Within the Bethe-Salpeter equation (on r²SCAN's bands, from G0W0's gap), S3O8 (space group No. 1) (gap: G0W0) is found to have a calculated E_opt (lowest bright exciton, QP gap from G0W0) of 5.50 eV.
Within the Bethe-Salpeter equation (on r²SCAN's bands, from G0W0's gap), ordered Ga0.5Al0.5Cl2 (space group No. 52) is found to have a calculated E_opt (lowest bright exciton, QP gap from G0W0) of 5.95 eV.
ordered Hf0.75Ti0.25O2 (space group No. 3) (gap: G0W0) was studied in the Bethe-Salpeter equation (on r²SCAN's bands, from G0W0's gap), where its calculated E_opt (lowest bright exciton, QP gap from G0W0) equals 4.78 eV.
Rb2SbF5 (space group Cmcm) (gap: G0W0) was studied in the Bethe-Salpeter equation (on r²SCAN's bands, from G0W0's gap), where its calculated E_opt (lowest bright exciton, QP gap from G0W0) equals 6.44 eV.
H2B2P2O7 (space group No. 15) (gap: G0W0) was studied in the Bethe-Salpeter equation (on r²SCAN's bands, from G0W0's gap), where its calculated E_opt (lowest bright exciton, QP gap from G0W0) equals 8.95 eV.
Within the Bethe-Salpeter equation (on r²SCAN's bands, from G0W0's gap), RbYO2 (space group No. 166) (gap: G0W0) is found to have a calculated E_opt (lowest bright exciton, QP gap from G0W0) of 5.58 eV.
calcite-type GaBO3 (gap: G0W0) was studied in the Bethe-Salpeter equation (on r²SCAN's bands, from G0W0's gap), where its calculated E_opt (lowest bright exciton, QP gap from G0W0) equals 6.75 eV.
In2(BF4)F (space group No. 2) (gap: G0W0) was studied in the Bethe-Salpeter equation (on r²SCAN's bands, from G0W0's gap), where its calculated E_opt (lowest bright exciton, QP gap from G0W0) equals 4.27 eV.